DFT results

formula & space group & case & functional & ionization energy [eV] \\
\hline
GeP (germanium phosphide) & - & freestanding sheet & LDA & 5.93 \\
cubic HgBaKSb & F-43m & (110) face, 14.4 Å thick layer & PBEsol & 3.06 \\
cubic CrSc2H6 & Fm-3m & (111) face, 7.5 Å thick layer & PBEsol & 3.10 \\
tetragonal Ba2Ca2SbBiS & I4mm & (100) face, 10.4 Å thick layer & rev-vdW-DF2 & 3.03 \\